DFT results

formula  symmetry  system  theory  remark  result
TiWO5  Pmm2  Ga substituting for Ti, 25% Ga  HSE06  -  calculated largest energy gap near the Fermi level 1.111 eV; calculated HOMO-LUMO gap 0.000 eV
BaScAuTe3  Cmcm, orthorhombic  -  r2SCAN  -  formation energy -1.32 eV/atom
Sr2NH (strontium nitride hydride)  R-3m, rhombohedral  V_{Sr} (q = 0) defect, supercell size: 28 atoms  SOGGA11-X  doubtful  calculated largest energy gap near the Fermi level 2.238 eV
LaCoC(001) slab  P21/c, monoclinic  11.1 Å thick film  LDA  -  average DOS within approximately ±0.2 eV of the Fermi level 0.740 states/eV per atom